crystal	space group	case	method	remark	overall reaction energy per atom removed [eV]
ScF3 in its bulk form	Pm-3m	etch reaction ScF3(s) + N2H4(g) → ScF3(N2H4)(g)	HSE06-D3(BJ)//r²SCAN+rVV10	only r2SCAN+rVV10 has a lab check's verdict	2.20
β-ZrF4(100) slab with one ZrF4 unit added	-	reaction Zr* + 4 F* + 2 Si(CH3)3(OCH3)(g) → ZrF2(OCH3)2(g) + 2 SiF(CH3)3(g) at the added Zr atom (originally bonded to 6 F), 1.54 nm² supercell	RPBE//r²SCAN+rVV10	r2SCAN+rVV10 missed its lab check on which materials etch	-0.51
fluorinated (-111) surface of monoclinic ZrO2 with 18.0 F atoms per nm²	-	reaction Zr* + 4 F* + 2 HI(g) → Zr vacancy + ZrF2I2(g) + 2 HF(g) at a top Zr atom (originally bonded to 6 F; already out on the surface, 6.4 Å from its lattice site), 1.33 nm² cell of a rebuilt version of the surface	HSE06-D3(BJ)//r²SCAN+rVV10	r2SCAN+rVV10 missed its lab check on which materials etch; the surface has many rebuilt forms, and lower ones may exist; the surface is metastable, as it has a lower form	2.90